Computed values

We ran LDA on moissanite-6H (silicon carbide) (initial structure: P63mc, variant 2) and found that its crystal density is 3.259 g/cm3, its average nearest-neighbor distance ⟨d_NN⟩ is 1.878 Å, its a-axis lattice constant is 3.067 Å, its unit-cell edge length c is 15.05 Å and its shortest Si nearest-neighbor distance is 1.877 Å. Measurements on it find a density of 3.21 g/cm³ (6H, calculated from cell, X-ray) and a = 3.09, c = 15.12 Å (6H).